Simulation summary

| Formula | Space group | Case | Method | Remark | Ionization energy [eV] |
|---|---|---|---|---|---|
| Sr2GeO4 (strontium orthogermanate) | Fddd, #70 | (001) surface plane, outermost layer 2 O, subsurface Sr2Ge, from the bulk band edges | HSE06 hybrid DFT | - | 7.25 |
| ullmannite-type IrSbSe | P213 | (110) surface, ending in Se over Ir2SbSe, from the bulk band edges | HSE06 hybrid DFT | - | 5.47 |
| lithium niobite (LiNbO2) | - | (0001) surface plane, outermost layer half a plane of Li, subsurface O, from the bulk band edges | HSE06 hybrid DFT | The ionisation energy lies outside the usual range, so it may be wrong | 1.43 |
| CaGe2VO7 | C2 | (001) surface, ending in O over Ge, from the bulk band edges | r2SCAN+U | - | 5.62 |
| CaZnSi2O6 clinopyroxene(110) slab | - | outermost layer O (out of SiO2), subsurface SiO (out of SiO2) and O, from the bulk band edges | r2SCAN meta-GGA | - | 8.17 |
| Ba2NdMoO6(100) slab | P-1, #2 | outermost layer half a plane of Nd, subsurface O, from the bulk band edges | r2SCAN+U | The ionisation energy lies outside the usual range, so it may be wrong; 4f levels left out | 1.48 |
| Nb3Cl8 | P-3m1 | (0001) surface, ending in 3 Cl over Cl, from the bulk band edges | HSE06 hybrid DFT | - | 5.17 |
| dittmarite-type KNiPO4·H2O(110) slab | - | outermost layer H, subsurface O and O, from the bulk band edges | r2SCAN+U | - | 5.61 |
| Ba5Bi3(10-11) slab | P6_3/mcm, #193 | outermost layer Bi, subsurface half a plane of Ba and Ba, from the bulk band edges | HSE06 hybrid DFT | - | 3.12 |
| BaMgSi(001) slab | Pnma, #62 | outermost layer Ba, subsurface Si, from the bulk band edges | HSE06 hybrid DFT | The ionisation energy lies outside the usual range, so it may be wrong | 1.28 |
| Sr2P2S6(010) slab | P2_1/c, #14 | outermost layer S, subsurface S, from the bulk band edges | HSE06 hybrid DFT | - | 6.88 |
| RbCrI3(001) slab | C2/c, #15 | outermost layer I, subsurface Cr, from the bulk band edges | HSE06 hybrid DFT | - | 6.52 |